DFT results

compound; space group; functional; remark; result
NbRbF3; Pm-3m; r2SCAN; doubtful: the cells may be in different spin or electronic states, so their differences needn't come from the stated change; formation energy -2.31 eV/atom
AlIn2AsSb2; Imm2; HSE06; -; volume 30.7 Å³/atom